Calculated properties

1. monoclinic diarsenic triselenide [P2_1/c], Ti_{As} center, 4e position, CN = 3 (Se), average neighbour distance 2.42 Å: DD-RSH-CAM (remark: this charge state isn't settled) r_min(Ti–Se), charge state q = +1 2.34 Å, off-center displacement of Ti (charge state +1) 0.51 Å, r_min(Ti–Se), charge state q = 0 2.45 Å, off-center displacement of Ti (charge state 0) 0.39 Å, r_min(Ti–Se), charge state q = -2 2.46 Å, off-center displacement of Ti (charge state -2) 0.67 Å